Computed values

We ran r²SCAN on Ruddlesden-Popper Al<sub>2</sub>O<sub>7</sub>Sm<sub>2</sub>Sr and found that its high-frequency dielectric constant is 3.93, its lowest Γ-point optical vibrational wavenumber is 89 cm⁻¹, its highest phonon frequency at Γ with the non-analytical term correction is 776 cm⁻¹ and its average frequency of the IR-active modes is 201 cm⁻¹.